Computed values

crystal	symmetry	case	method	remark	shortest distance from F to the nearest F [Å]	shortest distance from F to the nearest N [Å]	shortest distance from F to the nearest Hf [Å]	shortest distance from N to the nearest N [Å]	shortest distance from N to the nearest Hf [Å]	shortest distance from Hf to the nearest Hf [Å]
hafnium mononitride	Fm$\bar{3}$m	F randomly substituted for N, 24% of N sites, equivalent to 12.0 per 100 total lattice sites	DFT-PBEsol	the lattice partly rebuilt itself on relaxing; a cell changed shape, which a film might not allow	2.07	2.27	2.02	2.91	2.05	2.83